DFT results

1. Ge4SeS3 [#2], As_i, an ordered alloy: DD-RSH-CAM distance from the As atom to its nearest neighbour, Ge (charge +3) 2.46 Å, distance from the As atom to its nearest neighbour, S (charge +1) 2.17 Å, distance from the As atom to its nearest neighbour, S (charge -1) 2.18 Å